First-principles data

TiN(001)/m-HfO₂(010)/TiN(001) stack with 7.5 extra O atoms per nm², interstitial O (2.4 Å into the electrode from the electrode's outer plane; nearest its centre are O at 0.0 Å, Ti at 2.1 Å and Ti at 2.2 Å) in a stack by PBEsol on r2SCAN geometries (remark: atoms' shifts narrowly missed their lab check; one small model of the interface; includes a wider rearrangement of the stack) => change in N 1s binding energy on introducing the defect (initial-state model, 4-atom average for the higher-valued of 2 kinds of site 2.9 Å from the defect centre) -0.04 eV, average initial-state N 1s BE shift due to the defect for 4 atoms 3.0 Å from its center -0.01 eV
nitrided SiO₂ film on the polar 4H-SiC surfaces, interstitial H (charge +1; 0.2 Å into the amorphous SiO2 from the interface at the C face (000-1) of 4H-SiC; nearest its centre are H at 0.0 Å, N at 1.0 Å and Si at 2.4 Å) in a stack by PBEsol on HSE06 geometries (remark: atoms' shifts narrowly missed their lab check; one small model of the interface) => defect-induced N 1s BE shift in the initial-state approximation (one atom, 1.0 Å from the defect center) 2.36 eV, average initial-state Si 2p BE shift due to the defect for 2 atoms 2.4 Å from its center 0.80 eV, defect-induced Si 2p BE shift in the initial-state approximation (one atom, 2.5 Å from the defect center) 0.81 eV, defect-induced O 1s BE shift in the initial-state approximation (one atom, 2.6 Å from the defect center) 0.59 eV, defect-induced O 1s BE shift in the initial-state approximation (one atom, 3.0 Å from the defect center) 0.49 eV, defect-induced O 1s BE shift in the initial-state approximation (one atom, 3.1 Å from the defect center) 0.49 eV
SiO₂/GaN(1-100) stack, N vacancy (charge +3; 0.6 Å into the GaN from the interface; nearest its centre are O at 0.3 Å, Ga at 2.0 Å and Ga at 2.0 Å) in a stack by PBEsol on HSE06 geometries (remark: atoms' shifts narrowly missed their lab check; one small model of the interface; includes a wider rearrangement of the stack; atoms move off their sites) => initial-state N 1s core-electron binding energy shift (ΔCEBE) induced by the defect on one atom lying 3.3 Å from its centre, the 2nd of 3 classes at that radius from highest to lowest value 0.98 eV, initial-state N 1s binding-energy shift caused by the defect (mean over 2 atoms 3.3 Å from the defect's centre, the highest in value of 3 sorts there) 1.32 eV, defect-induced Ga 2p BE shift in the initial-state approximation (one atom, 3.7 Å from the defect center) 1.06 eV